Computed values

1. a-SiO2 surface at a coverage of 4.1 OH/nm², band of the bend of OH bonded to Si (the highest in wavenumber of 3 such; one mode per cell) at the reacting site before the step O-H* + SiMe3(NC4H8) → O-SiMe2(NC4H8)* + CH4, 1.5 nm² supercell: DFT-PBEsol (remark: not checked against measurements; one small patch, and a learned potential made the glass) absolute IR intensity A per cell (E-field perpendicular to the surface) 21 km/mol